{"compound": "ordered Hf0.25Ti0.75C", "space_group": "Pm-3m", "system": "(210) face, outermost layer HfTiC2, subsurface Ti2C2", "method": "r2SCAN", "vacuum work function [eV]": 3.85}
{"compound": "dibarium trisilicate", "space_group": "P21", "system": "oxygen-site vacancy, site 2a at 0.5 0.36 0.71, in the growth that favours it most", "method": "r2SCAN with HSE06 band edges", "remark": "further charges may be stable", "defect formation energy ΔH_D,q (q = 0, E_F = E_V) [eV]": 0.85}